Calculated properties

KTlPbI4 (#8); PBEsol; volume 42 Å³ per atom
ordered PtI0.5Br1.5 (#1); r2SCAN; volume 31 Å³ per atom
RuNiGe (P4/nmm); AM05; volume 13 Å³ per atom
La4Pd3O8 (#139), under biaxial strain of +0.8% in the (001) plane; r2SCAN; volume 15 Å³ per atom